Computed values

crystal, case, theory, remark, isotropic ¹H hyperfine coupling [MHz], principal ¹H hyperfine value (smallest in size) [MHz], principal ¹H hyperfine value (middle in size) [MHz], principal ¹H hyperfine value (largest in size) [MHz]
low-density amorphous structure of InGaZnO₄ at 4.75 grams per cubic centimetre, "H atom (neighbours Ga at 1.64 Å (which has 3 O), In at 2.00 Å (4 O); nearest O at 2.61 and 2.70 Å) at an O vacancy holding two H (charge +1; as two H on metals; the missing O was bonded to 2 In and 1 Ga; nearest metals Ga at 1.7 Å, In at 2.0 Å, In at 2.4 Å, Ga at 3.3 Å and Zn at 3.9 Å)", HSE06 on r²SCAN geometries, a learned potential made the glass; the structure isn't a minimum in HSE06; this form is never the stable one in HSE06, 20.8, 17.2, 18.6, 26.6